First-principles data

crystal  case  theory  result
second intermediate in the aqueous cleavage of the Si-Si bond of SiH2(OH)-SiH2PH2 (a cluster model of phosphorus-doped silicon) by HF2⁻  3 further explicit waters, etchant at 1 mol/L, associative path; at this point: with the bond broken and a new group on the center  B3LYP-D4/C-PCM  distance between the central Si and the leaving Si 4.082 Å; new-bond length d(Si–F) 1.636 Å; ∠(new bond, bond to LG) 91 °
first transition state in the aqueous cleavage of the Si-Si bond of SiH(OH)2-SiH3 (a cluster model of silicon) by F⁻  3 further explicit waters, etchant at 1 mol/L, associative path; at this point: Si-F forms  B3LYP-D4/C-PCM  distance between the central Si and the leaving Si 2.338 Å; magnitude of the imaginary frequency ν‡ 61 cm-1; forming Si–F bond distance 2.256 Å; entering group–reaction centre–leaving group angle 75 °
aqueous SiH(OH)-SiH2 in the ring SiH(OH)(SiH2)4  before any attack on the bond shown by the dash  B3LYP-D4/C-PCM  distance between the central Si and the leaving Si 2.358 Å
second intermediate in the aqueous cleavage of the Si-Si bond of SiH2(SiH3)-SiH3 (a cluster model of silicon) by HF2⁻  3 further explicit waters, etchant at 1 mol/L, associative path; at this point: with the bond broken and a new group on the center  B3LYP-D4/C-PCM  distance between the central Si and the leaving Si 3.997 Å; new-bond length d(Si–F) 1.663 Å; ∠(new bond, bond to LG) 91 °